{"formula": "2H-YCuO2", "sg": "P63/mmc", "xc": "r2SCANh", "volume [Å³ per atom]": 15}